compound	symmetry	system	functional	remark	result
Si	-	B–C complex (B_Si–C_i), charge 0, C2v symmetry, local vibrational mode: the 2nd highest of 4	PBEsol at r2SCAN's lattice	-	harmonic wavenumber (64-site cell, one k-point) 807 cm-1
low quartz (O2Si)	-	B in an interstitial position (B_i), charge +3, C2 symmetry, local vibrational mode: the 3rd highest of 4, in a phonon gap	PBEsol at r2SCAN's lattice	its lab check passed, but had no case like this	harmonic wavenumber 916 cm-1
β-N4Si3	No. 176	C at the Si position (CSi), charge +1, Cs symmetry, local vibrational mode: the highest of 2, mainly a stretch of N-C	r²SCAN	-	harmonic wavenumber 1273 cm-1; harmonic wavenumber (¹³C in place of ¹²C at the defect's C) 1243 cm-1; harmonic wavenumber (¹⁵N in place of ¹⁴N at an N 1.38 Å from the defect's C) 1264 cm-1
hydroxylated m-HfO2(-111) with 2.3 terminal and 2.3 bridging OH groups per nm²	-	band of the antisymmetric C-O stretch of O bonded to C and Hf (one mode per cell) at the reacting site after the step OH* + CF3COOH → O2CCF3* + H2O, A_cell = 1.3 nm²	GGA-PBEsol	such values missed their lab check in r2SCAN+rVV10; the product may have lower forms	harmonic wavenumber 1633 cm-1